RPBE//rev-vdW-DF2 run on elementary step Ti(NH3)F4* → TiF4* + NH3* on TiN(100) with mixed N/Ti termination finished: E_a from the adsorbed reactant = 1.14 eV